| compound | case | method | remark | result |
|---|---|---|---|---|
| ferroelectric orthorhombic hafnium oxide | magnesium dopant on a hafnium site complexed with a scandium dopant on a hafnium site, lowest-energy configuration for each charge state | DD-r²SCAN | the pair may not be bound; its two charges lie on unlike sites or axes; not checked against measurements | (-/3-) transition level above the valence band 2.01 eV; rate of change with pressure of E_T − E_V for the (-1/-3) level 6 meV/GPa; ∂(E_CBM − ε(-1/-3))/∂P 5 meV/GPa |
| silicon | substitutional platinum complexed with a carbon interstitial, total spin moment of 1 μB in the +1 charge state and 0 μB in the 0 charge state, with a metastable structure in the 0 charge state | hybrid DFT (HSE06) | the same atoms are lower as another defect | (+/0) donor level above the valence band 0.41 eV; donor ionization energy (+/0) 0.73 eV |